{"formula": "orthorhombic C4H6AgN3O5", "sg": "Pnma, No. 62", "xc": "r2SCAN+rVV10", "energy of formation [eV/atom]": -0.40}
{"formula": "rhombohedral Rh3Tl2KF12", "sg": "R-3m, No. 166", "xc": "r2SCAN meta-GGA", "mean Bader basin volume (K) [Å³]": 18.3, "mean Bader basin volume (Tl) [Å³]": 31.7, "mean Bader basin volume (Rh) [Å³]": 12.1, "mean Bader basin volume (F) [Å³]": 13.9}
{"formula": "rhombohedral RhLi3O3", "sg": "R-3, No. 148", "xc": "r2SCAN meta-GGA", "electron mass (in the ab plane) [m_e]": 4.0, "electron mass (along c) [m_e]": 4.6}
{"formula": "cubic HfRu2Ge", "sg": "Fm-3m, No. 225", "xc": "r2SCAN meta-GGA", "volume [Å³/atom]": 15.0}
{"formula": "rhombohedral NiPdB2O6", "sg": "R-3, No. 148", "xc": "r2SCAN+U", "energy above hull [meV/atom]": 0.0, "density [g/cm³]": 5.22}
{"formula": "orthorhombic AlRb3P2", "sg": "Ibam, No. 72", "xc": "r2SCAN+rVV10", "mean Bader basin volume (Rb) [Å³]": 30.5, "mean Bader basin volume (Al) [Å³]": 7.1, "mean Bader basin volume (P) [Å³]": 44.1}
{"formula": "rhombohedral DyTlS2", "sg": "R-3m, No. 166", "xc": "r2SCAN+rVV10", "remark": "4f levels left out", "gap slope with pressure [meV/GPa]": -12.9, "computed gap slope with log volume [eV]": 0.69, "computed least direct gap slope with log volume [eV]": 4.78, "hydrostatic bulk modulus [GPa]": 53.4}
{"formula": "monoclinic Al3ZnSr2", "sg": "Cm, No. 8", "xc": "r2SCAN meta-GGA", "mean interband ε2 from 800 to 2500 nm": 21}
{"formula": "monoclinic LiGeVO5", "sg": "P21/m, No. 11", "xc": "r2SCAN meta-GGA", "energy of formation [eV/atom]": -2.21}
{"formula": "SnS2", "sg": "R-3m", "xc": "r2SCAN+rVV10", "mean Bader basin volume (Sn) [Å³]": 14.3, "mean Bader basin volume (S) [Å³]": 30.1}
{"formula": "cubic Ta4Ba3O12", "sg": "Im-3m, No. 229", "xc": "r2SCAN meta-GGA", "electrons per atom (filled shells, Ba 5p)": 5.9, "band centre from the Fermi level (filled shells, Ba 5p) [eV]": -13.77, "electrons per atom (filled shells, Ta 5d)": 2.5, "band centre from the Fermi level (filled shells, Ta 5d) [eV]": -6.14, "electrons per atom (filled shells, O 2p)": 5.0, "band centre from the Fermi level (filled shells, O 2p) [eV]": -5.80}
{"formula": "tetragonal NiYGe3", "sg": "I4mm, No. 107", "xc": "r2SCAN meta-GGA", "interband ε2 (3 eV)": 17, "interband ε2 (5 eV)": 10}
{"formula": "monoclinic NpNaCl5", "sg": "C2/c, No. 15", "xc": "r2SCAN+rVV10", "net moment [μB/atom]": 0.43}
{"formula": "orthorhombic Pt2Sc7S2", "sg": "Imm2, No. 44", "xc": "r2SCAN meta-GGA", "energy of formation [eV/atom]": -1.31}
{"formula": "rhombohedral ordered FrI0.5Br0.5", "sg": "R-3m, No. 166", "xc": "r2SCAN+rVV10 shifted to the HSE06 gap", "refractive index at long wavelengths": 1.69, "electronic permittivity": 2.87, "refractive index at 589 nm": 1.73, "birefringence at long wavelengths": 0.004, "birefringence at 589 nm": 0.004, "Abbe number": 30}
{"formula": "L12 Al3Sc", "xc": "r2SCAN meta-GGA", "reflectance (450 nm) [%]": 63, "reflectance (550 nm) [%]": 65, "reflectance (633 nm) [%]": 59, "reflectance (650 nm) [%]": 59}
{"formula": "tetragonal MoFr3F8", "sg": "I-42m, No. 121", "xc": "r2SCAN+U", "nearest neighbours (Mo–F) [Å]": 1.99, "nearest neighbours (Fr–F) [Å]": 3.00}
{"formula": "C10H12O4S", "sg": "P21", "xc": "r2SCAN+rVV10", "electron mass (along b) [m_e]": 2.0, "electron mass (at 2° from a) [m_e]": 17}
{"formula": "hexagonal Al5Sr2Ba", "sg": "P63/mmc, No. 194", "xc": "r2SCAN meta-GGA", "field gradient Vzz (Ba) [×10²¹ V/m²]": -1.67, "field gradient's asymmetry (Ba)": 0.00, "quadrupole coupling size (Ba) [MHz]": 9.51, "highest NQR line (Ba) [MHz]": 4.76, "field gradient Vzz (Sr) [×10²¹ V/m²]": 1.17, "field gradient's asymmetry (Sr)": 0.00}
{"formula": "orthorhombic Al3PtY", "sg": "Pnma, No. 62", "xc": "r2SCAN meta-GGA", "unscreened plasma energy of free electrons [eV]": 3.55, "least unscreened plasma energy over polarisations [eV]": 2.43, "lowest plasmon [eV]": 15.69, "sunlight absorbed by an opaque piece [%]": 45, "daylight through a 10 nm film [%]": 27, "width of hyperbolic range [eV]": 0.00}
{"formula": "rhombohedral YGdO2", "sg": "R-3m, No. 166", "case": "Mössbauer signal from 155Gd nuclei", "xc": "r2SCAN meta-GGA", "isomer shift against a source in SmPd3 (Gd) [mm/s]": 0.02, "quadrupole coupling (Gd) [mm/s]": -23.10, "field gradient Vzz (Gd) [×10²¹ V/m²]": -52.5, "field gradient's asymmetry (Gd)": 0.01}
{"formula": "SrMgGa", "sg": "C2/m", "xc": "r2SCAN meta-GGA", "elastic constant (C44) [GPa]": 34.8, "elastic constant (C55) [GPa]": 18.2, "elastic constant (C66) [GPa]": 25.0, "elastic constant (C15) [GPa]": -8.3, "elastic constant (C25) [GPa]": 7.8, "elastic constant (C35) [GPa]": -11.7}
{"formula": "tetragonal Ho4Si2O7S3", "sg": "I41/amd, No. 141", "xc": "r2SCAN meta-GGA", "electron mass (in the ab plane) [m_e]": 1.9, "electron mass (along c) [m_e]": 0.97}
{"formula": "tetragonal AuSr8P5", "sg": "I-4, No. 82", "xc": "r2SCAN+rVV10", "volume [Å³/atom]": 28.4}